First-principles data

Calculations on Na3LiZr2O6 (C2/m) with r²SCAN yield a valence-band separation Ev1 − Ev2 of 0.00 eV.